Calculated properties

Compound; Space group; Functional; Volume [Å³/atom]
Al5GaP5As; P3m1, No. 156; HSE; 20.8